Simulation summary

| Crystal | Case | Theory | Remark | Binding energy to the wall (positive if they attract) [eV] | Size of its energy difference between the two domains [eV] |
|---|---|---|---|---|---|
| Lu_Ga at the 180° (10-10) domain wall in wurtzite GaN | zigzag IDB* wall, defect charge q = 0, A_wall = 99 Å² per defect | r2SCAN+rVV10 | not checked against measurements | 0.096 | 0.000 |
| Fe in place of Ti paired with a vacancy of O at the head-to-tail 90° domain wall on (101) in tetragonal PbTiO3 | charge +1, defect at (0.5, 0.5, 0.5) and (0.5, 0.5, 1) of the non-polar parent's cell, one defect per 89 Å² of wall | r2SCAN on r2SCAN+rVV10 geometries | not checked against measurements; the periodic cell distorts the wall's potential step; uncorrected for its images' field, which can attract the wall | 0.109 | 0.504 |
| Mg_Al at the 180° (10-10) domain wall in wurtzite AlN | zigzag inversion domain boundary IDB*, +4% biaxial strain in the basal plane, charge state -1, one defect per 94 Å² of wall area | HSE06 on r2SCAN+rVV10 geometries | not checked against measurements; uncorrected for its images' field, which can attract the wall | 0.136 | 0.000 |
| H_N at the 180° (11-20) domain wall in wurtzite AlN | armchair IDB, charge state q = +2, defect coverage of 1 per 107 Å² of domain wall | r2SCAN+rVV10 | not checked against measurements; uncorrected for its images' field, which can attract the wall | 0.389 | 0.000 |